DFT results

We ran RPBE//rev-vdW-DF2 on Sc(cyclo[CCHCHCHCH]) adsorbed on Sc/Si-terminated ScSi(010) (axes c < a < b) (remark: the same calculation in rev-vdW-DF2 missed its lab check; the program warned about an electronic state) and found that its formation energy (against Sc(s), CH4(g) and H2(g)) is 6.16 eV.
We ran RPBE//r²SCAN+rVV10 on the etch step *IrCl3 + *Cl → IrCl4(g) (the Ir is an adatom, and takes Cl from the terrace) on Ir(111) with its terrace covered by 5.9 Cl per nm² (1.02 nm² slab cell) (remark: not checked against measurements) and found that its activation barrier is 0.60 eV and its reverse barrier (from the adsorbed products) is 0.02 eV.
When the reaction HCOOH → CHO2* + H* (by C-H scission) on bare Cu(111) (0.88 nm² cell, gas at 10 Pa) is calculated with transition-state theory on r²SCAN+rVV10 (remark: this method missed its lab check on sticking probabilities; assumes that the H is carried off; with estimated vibrations), the log10 of the net rate per site in s⁻¹, ignoring competing reactions (150 °C) is -3.2, the log10 of the net rate per site in s⁻¹, ignoring competing reactions (250 °C) is -2.3, the log10 of the net rate per site in s⁻¹, ignoring competing reactions (350 °C) is -1.7 and the log10 of the net rate per site in s⁻¹, ignoring competing reactions (450 °C) is -1.3.
We ran harmonic transition-state theory on optB88-vdW//rev-vdW-DF2 on the reaction COH* → CO* + H* on Ni/Si-terminated NiSi(010) (axes b < a < c) (remark: the same calculation in rev-vdW-DF2 missed its lab check on barriers) and found that its log10 of the forward rate constant in s⁻¹ (200 °C) is 8.7, its log10 of the forward rate constant in s⁻¹ (300 °C) is 9.4, its log10 of the forward rate constant in s⁻¹ (400 °C) is 9.8 and its log10 of the backward rate constant in s⁻¹ (300 °C, per site at unit coverages) is 0.9.